{"formula": "Cd2SSe", "sg": "I-42d", "case": "(110) surface, 8.4 Å film", "xc": "hybrid DFT (HSE06)", "theoretical smallest direct gap [eV]": 2.414}
{"formula": "SrZnOTe", "sg": "Cmc2_1, No. 36", "xc": "MACE-MPA-0+D3(BJ) (machine-learned potential)", "remark": "without LO-TO splitting", "top optical phonon [cm⁻¹]": 453}
{"formula": "InGa5Se5S", "sg": "Cm", "case": "sheet, 1 layer", "xc": "rVV10", "remark": "doubtful", "electron affinity [eV]": 4.4}
{"formula": "MoCu intermetallic", "sg": "P4/mmm, No. 123", "case": "vanadium replacing Mo, 1 of 16 replaced", "xc": "PET-OMat-S (machine-learned potential)", "substitution energy [eV]": -0.3}